Computed values

According to r2SCAN meta-GGA, the B20 CoSi(001) / 4 atomic planes of hcp Ru(0001) / B20 CoSi(001) junction (listed from the bottom up, matched at 5:15:5 surface cells, strained by up to 1.7%, each crystal's close-packed rows turned from the last one's by 3° then 3°) (remark: an idealized interface) has an interlayer spacing (between the Ru and the upper CoSi) of 2.33 Å, a minimum interatomic distance d_min(Ru–Si) between Ru and the upper CoSi slab of 2.30 Å and a minimum interatomic distance d_min(Ru–Co) between Ru and the upper CoSi slab of 2.32 Å.